Calculated properties

NiTi6N4 (I4/mmm) by r²SCAN => bulk elastic modulus 232 GPa
GaCdCuS3 (Cm, monoclinic) by DD-RSH-CAM with spin-orbit coupling => calculated band gap Eg 2.00 eV
PdZrSi (Pnma, orthorhombic), no spin by r²SCAN => average volume per atom 16.4 A^3/atom
In3GeO6 (R-3, rhombohedral) by HSE => calculated direct gap Eg^dir 2.20 eV
CaMnSnO4 (Pmc21), neutral O vacancy, O-rich by r2SCAN+U => E_form 3.90 eV
Ga4Fe3V9 (P-43m, cubic) by r²SCAN => ρ 7.14 g/cm^3, energy relative to competing phases 60 meV/atom, cohesive energy (E_coh) 4.40 eV/atom, total density of states (TDOS) at EF 0.12 per eV per atom
In2Hg5S8 (C2, monoclinic) by r²SCAN => ρ 6.29 g/cm^3, energy relative to competing phases 47 meV/atom, cohesive energy (E_coh) 2.43 eV/atom
ZnCuAgGeS4 (I-4, tetragonal) by HSE => calculated band gap Eg 1.61 eV
(10-14)-oriented Sc16O15 surface (R-3m, rhombohedral) by RPBE => DFT-RPBE adsorption energy E_ads of C -0.67 eV
perovskite holmium chromite by r2SCANh (remark: 4f moments left out) => net magnetization 0.00 μ_B/atom
Ti15PdPb16O48 (I4mm, tetragonal) by r²SCAN => ρ 7.85 g/cm^3, energy relative to competing phases 14 meV/atom, cohesive energy (E_coh) 5.62 eV/atom
Ag3Au4 (Immm), (017) surface by r²SCAN => E_surf 0.90 J/m²